Computed values

compound & symmetry & method & atomic volume [Å³ per atom] \\
\hline
strontium aluminum niobate & #87 & GGA-PBEsol & 12 \\